Simulation summary

According to r²SCAN+rVV10, BaAl2Se4 (space group Cccm) (at 600 K) has a 50% thermal conductivity accumulation frequency of 41 cm^-1 and a 90% thermal conductivity accumulation frequency of 159 cm^-1.